Simulation summary

At the r2SCAN+rVV10 with HSE06 band edges level, K2Se3(110)/monoclinic BiVO4(110) shows a valence offset (film less substrate) of 1.48 eV and a conduction offset (film less substrate) of -0.179 eV.
According to r2SCAN+rVV10 with HSE06 band edges, Sb2Te3(0001)/SrV2O6(100) has a valence offset (film less substrate) of 3.70 eV and a conduction offset (film less substrate) of -0.293 eV.
At the r2SCAN+rVV10 with HSE06 band edges level, Ru(0001)/quartz-type SiO2(0001) shows an electron barrier of 2.87 eV.
At the r2SCAN+rVV10 with HSE06 band edges level, AlN(11-20)/YScO3(110) shows a valence offset (film less substrate) of 1.07 eV and a conduction offset (film less substrate) of 0.415 eV.
According to r2SCAN+rVV10, Bi2GeTe4(0001)/Si(111) has a shortest distance across of 2.71 Å.
At the r2SCAN+rVV10 with HSE06 band edges level, the Pt(100)/Na4OI2(001) contact, fit 2 (remark: this method failed a lab check: a barrier's change between two metals on one substrate) shows an electron barrier of 1.64 eV and a hole barrier of 2.09 eV.
According to r2SCAN+rVV10, P63/mmc Hf3Al3C5(0001) on P-6m2 GaSe(0001), fit 2 has a shortest distance across of 2.46 Å and an interface dipole of -1.24 eV.
According to r2SCAN+rVV10 with HSE06 band edges, a bilayer with SnSe2 on top of MgAl2S4 (remark: this method failed a lab check: barrier for holes) has a hole barrier from the lower sheet into the upper of 0.559 eV.
At the r2SCAN+rVV10 with HSE06 band edges level, Fm-3m NaBr(100) on R-3m CuCrO2(1-102) shows a valence offset (film less substrate) of -1.62 eV and a conduction offset (film less substrate) of 0.461 eV.
According to r2SCAN+rVV10, LaCuO3(11-20)/Cu(110), fit 4 has a work of separation of 2.45 J/m², a shortest distance across of 1.88 Å and a contact potential of 1.62 eV.
According to r2SCAN+rVV10, CdBr2(0001) [4H polytype]/La2Si2O7(001) has a work of separation of 0.212 J/m², a shortest distance across of 3.02 Å and an interface dipole of -1.38 eV.
According to r2SCAN+rVV10, Pm-3m ScPd3(110) on P63mc InN(11-20) (remark: this method failed a lab check: work of separation) has a work of separation of 2.38 J/m².
At the DFT-r2SCAN level, Ni7MnAs2 [I4/mmm] shows a net magnetic moment of 0.00 μB/atom.
At the r2SCAN+rVV10 with HSE06 band edges level, NaRhO2(10-14)/CdGeAs2(101), fit 2 shows a valence offset (film less substrate) of -0.514 eV and a conduction offset (film less substrate) of 2.28 eV.
In the lab, ZnO (F-43m) shows a band gap of 3.27 eV (zinc blende). At the DFT-HSE06 level, zinc-blende ZnO shows a calculated band gap of 2.41 eV.
At the HSE06+SOC level, Ge/Si0.9375Ge0.0625 on Ge(110) shows an electron barrier from the first layer into the second of -0.424 eV, a hole barrier from the first layer into the second of 0.515 eV, a calculated first layer's gap of 0.716 eV and a calculated second layer's gap of 0.808 eV.
According to r2SCAN+rVV10, Fm-3m Ag(111) on Fm-3m Na2O(111) (remark: this method failed a lab check: work of separation) has a work of separation of 0.526 J/m².
According to r2SCAN+rVV10, MgB2(10-10)/Co2B(110) has a work of separation of 5.29 J/m², a shortest distance across of 1.93 Å and a contact potential of -0.0753 eV.
At the r2SCAN+rVV10 level, Nd2O2Te(103)/CdZnTe2(100) [zincblende (110)], fit 2 shows a work of separation of 0.447 J/m², a shortest distance across of 2.31 Å and an interface dipole of -0.924 eV.
At the HSE06 with spin-orbit coupling where it matters, over all directions level, ordered In0.25Al0.75Sb [P-43m] shows a mean electron effective mass of 0.30 m_e.
According to r2SCAN+rVV10, Ba2ZrO4(001)/PbS(100) has a work of separation of 0.947 J/m², a shortest distance across of 2.69 Å and an interface dipole of -2.26 eV.
According to r2SCAN+rVV10, Nb2O5(100)/LaGaO3(110) has a work of separation of 1.55 J/m², a shortest distance across of 2.12 Å and an interface dipole of 2.18 eV.
According to DFT-r2SCAN, Sc2CaTe4 [Pnma] has a bulk modulus of 48 GPa.
According to DFT-r2SCAN, AlDyCO [P6_3mc] has a density of 6.76 g/cm³ and an energy above competing phases of 27 meV/atom.
At the r2SCAN+rVV10 with HSE06 band edges level, Cu(111)/KTaO3(110) shows an electron barrier of -0.344 eV.
At the r2SCAN+rVV10 level, Sr4As2O [I4/mmm] shows a volume of 27.1 Å³/atom.
According to r2SCAN with HSE06 band edges, the Al/BP(001) contact (remark: this method failed a lab check: a barrier's change between two contacts on one III–V crystal; this method failed a lab check: a barrier's change between two nitrides or other such compounds on Si or Ge) has an electron barrier of 0.854 eV and a hole barrier of 1.09 eV.
According to r2SCAN+rVV10 with HSE06 band edges, Immm K2PtS2(011) on Fd-3m Si(111), fit 2 has a valence offset (film less substrate) of -1.51 eV and a conduction offset (film less substrate) of -0.223 eV.
At the r2SCAN+rVV10 with HSE06 band edges level, CaCd2P2(10-11)/Si(111), fit 3 shows a valence offset (film less substrate) of -0.211 eV and a conduction offset (film less substrate) of 0.292 eV.
According to r2SCAN+rVV10, Nb4AlC3(0001)/cubic GeTe(111) (remark: this method failed a lab check: work of separation) has a work of separation of 2.53 J/m².
According to r2SCAN+rVV10, AlNiGe [F-43m] (partner: Ru(0001), face: (1 0 0)) has a work of adhesion to Ru(0001) by r2SCAN+rVV10 of 4.19 J/m² and a wetting ratio with Ru(0001) by r2SCAN+rVV10 of 0.649.
At the DFT-PBEsol level, the (001) surface of Sc3Ga4 [Immm] shows a work function of 2.83 eV.